r2SCAN meta-GGA predicts that Al35NbN36 [#156] has a density of 3.38 g/cm³, an energy above competing phases of 50 meV/atom and a cohesive energy of 5.80 eV/atom.
r2SCAN meta-GGA gives NaLaTiO4 [#129] a density of 4.91 g/cm³ and a cohesive energy of 6.25 eV/atom.
r2SCAN meta-GGA gives a neutral O vacancy in Ba4In6O13 [Iba2] (O-rich) a formation energy of 3.16 eV.
HSE06 hybrid DFT gives Pr3Si2S8I [#15] (remark: 4f levels left out) a calculated least direct gap of 3.53 eV and a calculated band gap with spin-orbit coupling of 3.43 eV.
r2SCAN+rVV10 predicts that PbBr2 [P-3m1] has a magnetic moment of 0.00 μB/atom.
r2SCAN meta-GGA predicts that BiNi2ScO6 [#146] has a formation energy of -1.76 eV/atom.
r2SCAN meta-GGA gives Sr2Ag3In [#8] a magnetic moment of 0.00 μB/atom.
r2SCAN meta-GGA gives ZrNi4Sn [#216] a bulk modulus of 180 GPa.